Simulation summary

According to r2SCAN+rVV10, the band of the bend of OH bonded to Si (mixed with the Si-O stretch of OH bonded to Si; motion of the slab's own bonds; the lower in wavenumber of 2 such; one mode per cell) at the reacting site after the step O-SiMe3* + Sn(NMe2)4 → O-Sn(NMe2)3* + SiMe3(NMe2) (earlier: SiMe3(NMe2) binds at O-H and loses NMe2 as HNMe2) on OH-terminated α-cristobalite SiO$_{2}$(101) with 4.9 single Si-OH groups per nm² (1.6 nm² cell) (remark: such values missed their lab check in r2SCAN+rVV10; the product may have lower forms) has a harmonic frequency of 976 cm-1.
According to RPBE at r2SCAN's lattice, the aluminum–nitrogen complex (Al$_\text{Ga}$–N$_\text{i}$) in gallium(III) nitride (GaN) (charge +1, Cs symmetry, local vibrational mode: the highest of 6, mainly a stretch of N-N) has a harmonic vibrational frequency of 1479 cm-1.
At the DFT-PBEsol level, the band of the Ti-Cl stretch of Cl bonded to Ti (mixed with the Ti-O stretch of OH bonded to Ga and Ti; the higher in wavenumber of 2 such; one mode per cell) at the reacting site after the step O-H* + TiCl4 → O-TiCl3* + HCl on a-InGaZnO$_{4}$ terminated by OH at an areal density of 6.9 nm⁻² (1.2 nm² cell) (remark: such values missed their lab check in r2SCAN+rVV10; one small patch, and a learned potential made the glass; the product may have lower forms) shows a harmonic frequency of 411 cm-1.
At the r2SCAN+rVV10 level, the band of the Hf-Cl stretch of Cl bonded to Hf (the lower in wavenumber of 2 such; one mode per cell) at the reacting site after the step N-H* + HfCl4 → N-HfCl3* + HCl on β-Si3N4(10-10) with 4.5 NH2 and 4.5 NH per nm² (1.3 nm² cell) (remark: such values missed their lab check in r2SCAN+rVV10; the product may have lower forms; less sure, as it couples to atoms that were held) shows a harmonic frequency of 306 cm-1.
According to r2SCAN+rVV10, the band of the antisymmetric deformation of CH3 bonded to N (mixed with the umbrella of CH3 bonded to N; the higher in wavenumber of 2 such; 2 modes per cell) at the reacting site before the step NMe2* → MeN=CH2* + H* (earlier: NMe2 is adsorbed alone) on uncovered (0001) face of ruthenium (1.0 nm² cell) (remark: such values missed their lab check in r2SCAN+rVV10) has an intensity-weighted ⟨ν̃_harm⟩ of 1489 cm-1 and a ν̃_harm with H replaced by ²H of 1123 cm-1.
According to DFT-r2SCAN, the nitrogen–silicon complex (N$_\text{O}$–Si$_\text{Hf}$) in ferroelectric orthorhombic hafnium dioxide (charge +1, at a 3-fold site of O, C1 symmetry, local vibrational mode: the highest of 3, shared by the defect's N and Si) (remark: its lab check passed, but had no case like this) has a harmonic vibrational frequency of 921 cm-1, a harmonic frequency with the defect's ²⁸Si replaced by ³⁰Si of 910 cm-1, a harmonic wavenumber after ¹⁴N → ¹⁵N isotopic substitution at the defect N atom of 910 cm-1 and a harmonic vibrational frequency with ¹⁸O substituted for ¹⁶O at an O site 1.67 Å from the defect Si atom of 918 cm-1.
At the DFT-PBEsol level, the band of the rock of BH2 bonded to B (mixed with the wag of H bonded to two B; one mode per cell) at the reacting site after the step Si-H* + B2H6 → Si-B2H5* + H2 on H/Si(100)-(2×1) at 1 ML coverage (one H on each dimerized Si) (1.2 nm² cell) (remark: the product may have lower forms) shows a harmonic frequency of 830 cm-1.
At the PBEsol at r2SCAN's lattice level, the cadmium–hydrogen complex (Cd$_\text{In}$–H$_\text{i}$) in indium(III) phosphide (InP) (charge 0, C3v symmetry, local vibrational mode: the highest of 3 found about its light atoms, mainly a stretch of P-H) shows a harmonic wavenumber for a supercell of 64 lattice sites with single-k-point sampling of 2291 cm-1.
At the DFT-PBEsol level, F on S's site next to O on S's site in 2H-MoS2 [P63/mmc] (2H polytype, at the measured lattice, charge +1, C3v symmetry, local vibrational mode: the 2nd highest of 3, 2-fold degenerate) shows a harmonic vibrational frequency of 508 cm-1.
At the DFT-PBEsol level, the band of the scissor of CH2 bonded to C and Ru (mixed with the C-C stretch of CH2 bonded to C and Ru; 2 modes per cell) at the reacting site after the step Ru(dmbd)(CO)3 → Ru(dmbd)(CO)2* + CO* (dmbd = 2,3-dimethylbutadiene) on bare Mo(110) (1.1 nm² cell) (remark: such values missed their lab check in r2SCAN+rVV10; the product may have lower forms) shows an intensity-weighted ⟨ν̃_harm⟩ of 1442 cm-1.
According to DFT-r2SCAN, the gallium–silicon complex (Ga$_\text{Zr}$–Si$_\text{Zr}$) in monoclinic zirconium oxide [P2$_{1}$/c] (charge -1, C1 symmetry, local vibrational mode: the 3rd highest of 3) (remark: its lab check passed, but had no case like this; may lie within the host's longitudinal optical band) has a harmonic vibrational frequency of 849 cm-1 and a harmonic frequency with the defect's ²⁸Si replaced by ³⁰Si of 841 cm-1.
At the DFT-PBEsol level, the band of the Si-H stretch of SiH bonded to two Ge and Si (one mode per cell) at the reacting site after the step AsH3(g) → AsH2* + H* (at the two atoms of one dimer (bare Si and bare Si)) on clean Si$_{0.25}$Ge$_{0.75}$(001) with the 2×1 reconstruction (2.5 nm² cell) (remark: the product may have lower forms) shows a harmonic frequency of 2092 cm-1.
According to rev-vdW-DF2, the band of the antisymmetric C-H stretch of CH3 bonded to N (2 modes per cell) at the reacting site before the step NMe2* + H* → HNMe2 (earlier: HNMe2 dissociates at a bond to H) on uncovered (111) face of iridium (1.0 nm² cell) (remark: such values missed their lab check in r2SCAN+rVV10) has an intensity-weighted ⟨ν̃_harm⟩ of 2979 cm-1.
According to DFT-r2SCAN, As on Ga's site next to Be on Ga's site in zinc-blende GaAs [F-43m] (charge 0, Cs symmetry, local vibrational mode: the highest of 3) has a harmonic vibrational frequency of 482 cm-1 and a harmonic wavenumber for a supercell of 64 lattice sites with single-k-point sampling of 473 cm-1.
At the rev-vdW-DF2 level, the band of the antisymmetric Mo-F stretch of F bonded to Mo (one mode per cell) at the reacting site after the step MoF6 → MoF5* + F* on bare α-Al2O3(0001) (1.4 nm² cell) (remark: such values missed their lab check in r2SCAN+rVV10; the product may have lower forms; less sure, as it couples to atoms that were held) shows a harmonic frequency of 610 cm-1.
According to DFT-HSE06, N on Ge's site next to interstitial O in diamond-cubic Ge [Fd-3m] (at the measured lattice, charge 0, C1 symmetry, local vibrational mode: the 3rd highest of 4) (remark: the cell may be too small) has a harmonic wavenumber for a supercell of 64 lattice sites with single-k-point sampling of 559 cm-1.
According to RPBE at r2SCAN's lattice, Be on Al's site next to Si on Al's site in wurtzite AlN [P63mc] (charge 0, C1 symmetry, local vibrational mode: the 2nd highest of 2, mostly of atoms other than the defect's Si and Be, in a phonon gap) (remark: its lab check passed, but had no case like this) has a harmonic vibrational frequency of 587 cm-1.